Compound & Symmetry & Functional & Result \\
\hline
TiMnFeAl & F-43m & DFT-r2SCAN & cell volume per atom 13.8 Å³ per atom \\
CaLa4As2Te & I4/mcm & DFT-PBE & highest magnetic moment on any atom 0.04 μB; Js 0.02 T; magnitude of the spin polarization at the Fermi level 20 % \\